LAK on r²SCAN geometries gives an O atom (bonded to 1 In, 1 Ga and 2 Zn; 2.48 Å from the defect) at an O vacancy holding one H (charge +1; as H on metal; the missing O was bonded to 3 In and 1 Ga; nearest metals Ga at 1.9 Å, In at 2.2 Å, In at 2.4 Å, In at 2.6 Å and Ga at 3.6 Å) in a-InGaZnO₄ (remark: such values missed their lab check; a learned potential made the glass) a nuclear quadrupole coupling constant C_Q of ¹⁷O of 1.90 MHz.